Q: What does DD-PBE0 on HSE06 geometries give for a gallium-on-aluminum substitution next to a hydrogen interstitial in wurtzite aluminum nitride (P63mc, hexagonal) (charge 0, spin 1/2, about Cs symmetry, nucleus: N with 3 Al at 1.88 to 1.92 Å, 1 Ga at 1.95 Å and 1 H at 2.12 Å, 2.12 Å from the atom with the most spin, mean of 2 alike) (remark: this charge is never the stable one)?
A: The ¹⁴N isotropic hyperfine coupling constant is 11.5 MHz, the nitrogen-14 anisotropic hyperfine parameter (A∥ − a)/2 is 3.43 MHz, the e²Qq/h (¹⁴N) is 0.92 MHz and the site spin magnetisation (Voronoi-cell integration) is 0.060 electrons.

Q: What does DFT (r2SCAN) give for a Si dangling bond (backed by two Si and one O) near the interface of La-doped HfO2/SiO2 on Si(001) (0.5 Å into the Si from interface 1, the upper (001) face of Si against SiO2, total charge +1, reaction: Si-H → bare Si + H in a nearby bond) (remark: one path at one site in one model; the same calculation in HSE06 missed its lab check)?
A: The saddle-point energy relative to the isolated neutral passivated site and a hole at the top of the Si valence band is 2.64 eV and the E_fin relative to the neutral passivated site and a separate hole at the Si VBM is 2.09 eV.

Task: estimate the transition-state theory on ωB97M-V//r2SCAN+rVV10 result for the reaction H2S → SH* + H* (dissociative adsorption) on InAs(110) surface, no adsorbates or surface termination groups (periodic surface cell, 1.57 nm²) (remark: r2SCAN+rVV10 missed its lab check on barriers).
Answer: log10[k(300 °C)/s⁻¹], starting from the adsorbed state 4.3 and log10[k(400 °C)/s⁻¹], starting from the adsorbed state 5.5

Task: estimate the r2SCAN+rVV10 result for the Pt(111)/wz-AlN(0001)/Pt(111) heterostructure under short-circuit conditions (8 cation planes thick, fcc Pt strained to fit the film, abrupt single-domain model, with 1 N removed and 1 O added for each outermost cation at its top interface, polarized away from the top interface, planes counted from the interface that the polarization points away from) (remark: not checked against measurements; an electrode reconstructed).
Answer: out-of-plane polar displacement of cations relative to anions in cation layer 2 0.60 Å, out-of-plane polar displacement of cations relative to anions in cation layer 3 0.60 Å, out-of-plane polar displacement of cations relative to anions in cation layer 4 0.60 Å, out-of-plane polar displacement of cations relative to anions in cation layer 5 0.60 Å, out-of-plane polar displacement of cations relative to anions in cation layer 6 0.60 Å and out-of-plane polar displacement of cations relative to anions in cation layer 7 0.60 Å

Q: What does harmonic transition-state theory on r2SCAN+rVV10//rev-vdW-DF2 give for the elementary step CC(O)CHC(CF2)O* → CC(O)CHC(CF)O* + F* on the Al/Cu-terminated η2-CuAl(001) surface, with cell axes ordered b < c < a (remark: the same calculation in rev-vdW-DF2 missed its lab check on barriers; the surface itself rearranges)?
A: The log₁₀ of the forward rate constant kf (s⁻¹) at 200 °C is 11.5, the log₁₀ of the forward rate constant kf (s⁻¹) at 300 °C is 11.7, the log₁₀ of the forward rate constant kf (s⁻¹) at 400 °C is 11.9 and the log10(k_rev/s⁻¹) at 300 °C, per site at unit coverages is -3.8.

Task: estimate the DFT (r2SCAN) result for an O atom (bonded to 2 In and 1 Ga; 3.51 Å from the defect) at an O vacancy holding two H (charge +2; as one H on metal and a hydroxyl; the missing O was bonded to 2 In and 1 Ga; nearest metals Ga at 1.9 Å, In at 2.3 Å, In at 2.4 Å, In at 3.4 Å and Ga at 3.5 Å) in amorphous In-Ga oxide (In:Ga = 1:2) (remark: not checked against measurements; a learned potential made the glass; includes a lasting rearrangement of the glass; without the cell's charged background, about 0.2 eV higher per unit of positive charge; with the core hole its sign may differ).
Answer: O 1s XPS binding energy shift (initial-state approximation) referenced to the mean of all O sites in the defect-free film 0.43 eV and O 1s binding energy shift without final-state effects, relative to the same atom in the absence of the defect 0.16 eV

Task: estimate the RPBE//rev-vdW-DF2 result for the elementary step N(CH3)2* → CH3NCH2* + H* on the Si termination of NbSi2(10-12) at 5.9 nm⁻² C precoverage (cell cross-section 1.53 nm^2) (remark: the surface itself rearranges; the layer rearranges into a lower form than its reference; the layer has a lower arrangement that the search missed; counts from the reactant's rearranged layer; the top may be too high, as its layer is in a higher form than the reactant's; the search may have missed a lower arrangement of the layer; the layer is metastable; a lower path, on which other bonds change too, may exist; the barrier may be too low, as DFT didn't follow the whole path).
Answer: activation energy from the adsorbed reactant 1.49 eV

Q: What does r2SCAN+rVV10 give for an N atom (bonded to 3 C, and to Ti of the surface) of intact adsorbed NEt3 on hydroxylated anatase TiO2(001) at a terminal OH coverage of 4.7 nm⁻² (adsorbed at a surface density of 0.78 × 10¹⁴ per cm²) (remark: the real surface's full reconstruction is left out; at best metastable, as a reacted form is lower)?
A: The N–C bond length is 1.49 Å, the length of the N-Ti bond to the substrate is 2.52 Å and the height above the topmost non-hydrogen atom of the adsorbate-free surface is 1.0 Å.

Q: What does DFT (r2SCAN) give for a Ga atom (bonded to 4 O; 3.97 Å from the defect) at an O vacancy holding one H (charge +1; as H on metal; the missing O was bonded to 2 Ga and 1 Zn; nearest metals Zn at 1.9 Å, Ga at 2.0 Å, Ga at 3.1 Å, Zn at 3.3 Å and Zn at 3.5 Å) in amorphous Ga-Zn oxide (Ga:Zn = 1:1) (remark: not checked against measurements; a learned potential made the glass; without the cell's charged background, about 0.2 eV higher per unit of positive charge; with the core hole its sign may differ)?
A: The Ga 1s XPS binding energy shift (initial-state approximation) referenced to the mean of all Ga sites in the defect-free film is -0.36 eV and the Ga 1s binding energy shift without final-state effects, relative to the same atom in the absence of the defect is 0.14 eV.

Task: estimate the PBEsol on r2SCAN geometries result for the recoil ejection of O from the surface of non-crystalline Al2O3 with F, in reconstructed form (O knocked outward at 0° to the surface normal, starting 1.41 Å below the highest atom, 3 O-Al bonds to the substrate, 1.11 nm² supercell at 0 K) (remark: not checked against measurements; a learned potential made the glass).
Answer: unrelaxed removal energy of neutral O (all atoms fixed) 10.06 eV

Task: estimate the PBEsol on HSE06 geometries result for a lanthanum-on-hafnium substitution next to an oxygen-site vacancy in tetragonal hafnium orthosilicate (I41/amd, tetragonal) (charge +2, spin 1/2, about C1 symmetry, nucleus: Hf with 8 O at 2.04 to 2.29 Å, 2.1 Å from the atom with the most spin) (remark: the defect's images may have set the spin's place).
Answer: site spin magnetisation (Voronoi-cell integration) -0.008 electrons

Q: What does rev-vdW-DF2//r2SCAN+rVV10 give for the reaction O2 → O* + O* (dissociative adsorption) on bare Cu(111) (0.88 nm² cell) (remark: not checked against measurements)?
A: The pre-reaction adsorption energy, negative when bound is -0.92 eV, the energy of reaction, from isolated reactants to product is -2.98 eV and the reaction energy for the lowest-energy site found, from separated reactants to product is -3.25 eV.